First-principles data

transition-state theory on HSE06-D3(BJ)//r2SCAN+rVV10 predicts that the reaction O-H* + O-Mg(C5H5)* → (O)2Mg* + CpH (later ligand exchange; following O-H* + MgCp2 → O-Mg(C5H5)* + CpH; the grafted Mg is bonded to one O and one OH of the surface) on α-cristobalite SiO2(101) surface with 4.9 single silanol groups/nm² (1.63 nm² supercell) (remark: r2SCAN+rVV10 missed its lab check on barriers; a lower path may exist; may be largely strain; the products lie above the transition state) has a decimal log of the per-second rate constant for surmounting the reaction barrier at 100 °C of 9.4, a decimal log of the per-second rate constant for surmounting the reaction barrier at 200 °C of 10.1, a decimal log of the per-second rate constant for surmounting the reaction barrier at 300 °C of 10.5 and a decimal log of the per-second rate constant for surmounting the reaction barrier at 400 °C of 10.9.
rev-vdW-DF2 predicts that the band of the symmetric C-H stretch of CH3 bonded to Si (3 modes per cell) at the reacting site before the step SiMe3* → SiMe2* + Me* (earlier: SiMe3(NMe2) dissociates at its bond to NMe2) on bare Ir(111) (1.0 nm² cell) (remark: not checked against measurements) has an infrared band strength per cell for out-of-plane polarisation of 9.2 km/mol.